Computed values

Pb5 S6 Sn1 [C2/m]
functional: HSE06
volumetric mass density: 7.099 g/cm³
mean NN distance: 2.947 Å
unit-cell parameter a: 7.281 Å
cell length b: 12.61 Å
lattice parameter c: 7.280 Å
angle β between the conventional lattice vectors a and c: 109.5 deg

Al2 As3 In4 N1 Sb2 [Pm]
functional: r2SCAN
volumetric mass density: 5.277 g/cm³
mean NN distance: 2.442 Å
unit-cell parameter a: 7.296 Å
cell length b: 4.176 Å
lattice parameter c: 10.28 Å
angle β between the conventional lattice vectors a and c: 90.14 deg

Ga1 In1 Ti1 Zr1 [P4mm]
functional: r2SCAN
volumetric mass density: 7.173 g/cm³
mean NN distance: 2.861 Å
unit-cell parameter a: 2.998 Å
lattice parameter c: 8.335 Å
average distance from the Ti site to its 12 nearest neighbors: 2.934 Å

Sn2SO2 [Cm]
functional: r2SCAN+rVV10
volumetric mass density: 5.276 g/cm³
mean NN distance: 2.172 Å
unit-cell parameter a: 14.81 Å
cell length b: 3.369 Å
lattice parameter c: 8.323 Å
angle β between the conventional lattice vectors a and c: 114.0 deg

Br2 Cl1 F4 I1 Li4 [Amm2]
functional: r2SCAN
volumetric mass density: 3.260 g/cm³
mean NN distance: 2.033 Å
lattice parameter c: 22.34 Å
average distance from the Li site to its 5 nearest neighbors: 2.155 Å

MgIn2SiO6 [R-3]
functional: HSE06
volumetric mass density: 6.158 g/cm³
mean NN distance: 1.882 Å
unit-cell parameter a: 5.223 Å
lattice parameter c: 12.95 Å
average distance d_avg from In to the 3 nearest atoms: 2.075 Å

Ta2NbGe2 [P4/mbm]
functional: PBEsol
volumetric mass density: 12.21 g/cm³
mean NN distance: 2.612 Å
unit-cell parameter a: 6.807 Å
lattice parameter c: 3.522 Å
average distance from the Ge site to its 9 nearest neighbors: 2.659 Å

Nb1 Rh2 W3 [Fmm2]
functional: r2SCAN
volumetric mass density: 14.70 g/cm³
mean NN distance: 2.586 Å
unit-cell parameter a: 5.064 Å
cell length b: 8.685 Å
lattice parameter c: 8.736 Å
average distance from the Nb site to its 5 nearest neighbors: 2.654 Å

Bi1 Ta5 [Cmmm]
functional: r2SCAN
volumetric mass density: 16.30 g/cm³
mean NN distance: 2.863 Å
unit-cell parameter a: 4.645 Å
cell length b: 13.76 Å
lattice parameter c: 3.552 Å
average distance d_avg from Ta to the 8 nearest atoms: 2.905 Å

Hf3 In1 N1 [Pmmm]
functional: r2SCAN
volumetric mass density: 12.27 g/cm³
mean NN distance: 2.390 Å
unit-cell parameter a: 3.303 Å
cell length b: 4.314 Å
lattice parameter c: 6.311 Å
average distance from the Hf site to its 2 nearest neighbors: 2.213 Å

Nb2 V1 [P3̄m1]
functional: r2SCAN
volumetric mass density: 7.945 g/cm³
mean NN distance: 2.766 Å
unit-cell parameter a: 4.527 Å
lattice parameter c: 2.788 Å
average distance from the Nb site to its 8 nearest neighbors: 2.775 Å

Au1 Bi3 Co1 [P2₁/m]
functional: r2SCAN
volumetric mass density: 11.83 g/cm³
mean NN distance: 2.729 Å
unit-cell parameter a: 7.768 Å
cell length b: 4.046 Å
lattice parameter c: 7.981 Å
angle β between the conventional lattice vectors a and c: 98.72 deg

Ca1 Ge1 O6 Y2 [R3̄]
functional: HSE06
volumetric mass density: 5.101 g/cm³
mean NN distance: 2.010 Å
unit-cell parameter a: 5.684 Å
lattice parameter c: 13.49 Å
average distance from the Ca site to its 6 nearest neighbors: 2.300 Å

Ta2ZnC [R-3m]
functional: r2SCAN
volumetric mass density: 12.85 g/cm³
mean NN distance: 2.334 Å
unit-cell parameter a: 3.092 Å
lattice parameter c: 20.58 Å
average distance from the Zn site to its 12 nearest neighbors: 2.962 Å

NaLi2Bi [R3m]
functional: PBEsol
volumetric mass density: 3.986 g/cm³
mean NN distance: 2.845 Å
unit-cell parameter a: 4.804 Å
lattice parameter c: 15.38 Å
average distance from the Bi site to its 10 nearest neighbors: 3.051 Å

Al1 Cu4 W1 [Cmmm]
functional: r2SCAN
volumetric mass density: 10.12 g/cm³
mean NN distance: 2.548 Å
unit-cell parameter a: 3.733 Å
lattice parameter c: 3.758 Å
average distance from the W site to its 10 nearest neighbors: 2.648 Å

Ag4 Au3 Pd1 Sc4 [Imm2]
functional: r2SCAN
volumetric mass density: 9.946 g/cm³
mean NN distance: 2.840 Å
unit-cell parameter a: 4.978 Å
cell length b: 9.955 Å
lattice parameter c: 8.818 Å
average distance d_avg from Au to the 10 nearest atoms: 2.900 Å

Ge2 Hf1 O8 Sn1 [I4̄]
functional: r2SCAN
volumetric mass density: 7.634 g/cm³
mean NN distance: 1.829 Å
unit-cell parameter a: 4.831 Å
lattice parameter c: 10.63 Å
average distance from the Sn site to its 8 nearest neighbors: 2.198 Å

WMo5 [P-3m1]
functional: r2SCAN
volumetric mass density: 11.71 g/cm³
mean NN distance: 2.729 Å
unit-cell parameter a: 4.456 Å
lattice parameter c: 5.471 Å
average distance from the W site to its 8 nearest neighbors: 2.732 Å

InTiAl2Sb4 [I-4]
functional: r2SCAN
volumetric mass density: 4.631 g/cm³
mean NN distance: 2.706 Å
unit-cell parameter a: 6.392 Å
lattice parameter c: 12.35 Å
average distance from the Ti site to its 4 nearest neighbors: 2.745 Å

Ba4Ge2SeS7 [P1]
functional: r2SCAN
volumetric mass density: 4.155 g/cm³
mean NN distance: 2.490 Å
unit-cell parameter a: 6.802 Å
cell length b: 6.913 Å
lattice parameter c: 8.972 Å
average distance from the Ge site to its 4 nearest neighbors: 2.230 Å

Nb1 Si2 Ta3 [Fmm2]
functional: r2SCAN
volumetric mass density: 11.91 g/cm³
mean NN distance: 2.599 Å
unit-cell parameter a: 5.056 Å
cell length b: 8.739 Å
lattice parameter c: 8.735 Å
average distance from the Nb site to its 15 nearest neighbors: 3.020 Å

Cd5 S4 Te1 [I4̄m2]
functional: r2SCAN
volumetric mass density: 5.000 g/cm³
mean NN distance: 2.583 Å
unit-cell parameter a: 4.273 Å
lattice parameter c: 29.75 Å
average distance from the Cd site to its 4 nearest neighbors: 2.606 Å

Cd1 Cl4 Hg3 Tl4 [I4̄2m]
functional: r2SCAN
volumetric mass density: 7.765 g/cm³
mean NN distance: 3.032 Å
unit-cell parameter a: 6.191 Å
lattice parameter c: 18.68 Å
average distance d_avg from Hg to the 4 nearest atoms: 3.095 Å
average distance d_avg from Cd to the 4 nearest atoms: 3.095 Å